Simulation summary

AlZn2Nb (P4/mmm) | DFT-HSE06 | density of states within about 0.2 eV of the Fermi level: 0.179 states/eV per atom | mean Fermi velocity: 8.611 10⁵ m/s
RbNaAuBi (Ama2) | DFT-r2SCAN | volume: 34.0 Å³ per atom
Mg2Si2PSbAs2 (C2) | DFT-PBEsol (remark: doubtful) | mean electronic relative permittivity: 10.98 | long-wavelength refractive index (mean over directions): 3.313
ZnIrTiY (F-43m) | DFT-PBEsol | energy of formation: -0.40 eV per atom
Mn3Sr2As2O2 (I-4m2) | PBEsol+U | net moment: 0.54 μB per atom
BeMgGe2As3P (P1) | DFT-r2SCAN | volume: 21.5 Å³ per atom
Ga3BN3As (P3m1) | MACE-MPA-0 (machine-learned potential) | volume: 12.4 Å³ per atom
Al2B2AsBi3 (C2) | SevenNet-0 (machine-learned potential) | energy of formation: 0.37 eV per atom
HgPb3Se2Te2 (R3m) | DFT (LDA) (remark: without LO-TO splitting) | top optical phonon: 135 cm⁻¹
AlGaO3 (R3c) | PET-OMAD-S (machine-learned potential) | volume: 9.1 Å³ per atom
TeAsBr (P3m1) | r2SCAN+D3(BJ) (remark: without LO-TO splitting) | top optical phonon: 236 cm⁻¹
Hg3SeTe2 (P-4m2), constrained to the Cd3SeTe2 lattice | r2SCANh | computed band gap: 0.00 eV
LaNi2BiC (Cmcm) | PBEsol+DMFT | largest lasting moment of a d shell in the paramagnet: 0.056 μB | largest instantaneous moment of a d shell: 1.030 μB | mass enhancement of the quasiparticles: 1.189
Al2NiPtTi2 (P-6m2) | PET-OMat-S (machine-learned potential) | elastic constant C44: 26.49 GPa | Poisson's ratio (Hill average): 0.358 | longitudinal speed of sound in a polycrystal: 5.225 km/s | transverse speed of sound in a polycrystal: 2.454 km/s | elastic Debye temperature: 335.2 K
SnInCu6 (Fm-3m) | PET-OMat-S (machine-learned potential) | shear modulus (Hill average): 31.44 GPa | Young's modulus (Hill average): 85.77 GPa | elastic constant C11: 125.7 GPa | elastic constant C12: 94.71 GPa | elastic constant C44: 50.28 GPa | Poisson's ratio (Hill average): 0.364
NiFeRe (P3m1) | PET-OMat-S (machine-learned potential) (remark: not the ground state; without LO-TO splitting) | top optical phonon: 253 cm⁻¹
LiSrN (I4mm) | DFT-PBEsol | hole mass (harmonic mean over directions): 0.720 m_e
MgRbSbI6 (P312), at a pressure of 4 GPa | DFT-r2SCAN | lattice constant a: 7.472 Å | lattice constant c: 7.003 Å | density: 4.869 g/cm³ | mean distance to the nearest neighbour: 2.914 Å | shortest distance from Rb to its first shell of neighbours: 3.327 Å | longest distance from Rb to its first shell of neighbours: 3.327 Å
ordered Mg0.25Cd0.75Se0.25Te0.5S0.25 (Pm) | DFT (LDA) | computed band gap: 0.24 eV
ordered Cs0.5Rb1.5Se (P-4m2) | DFT-PBEsol | static permittivity: 6.4
Na4H2O2BrCl (Pm) | DFT-HSE06 | lowest optical phonon at the zone centre (negative if imaginary): 64.96 cm⁻¹
Au2NiSc3 (P4/mmm) | DFT (LDA) | volume: 17.2 Å³ per atom
KCs2OI (P4/mmm) | MACE-MPA-0 (machine-learned potential) | bulk modulus: 19 GPa
InLuS2 (P6_3/mmc) | MACE-MPA-0 (machine-learned potential) (remark: without LO-TO splitting) | top optical phonon: 286 cm⁻¹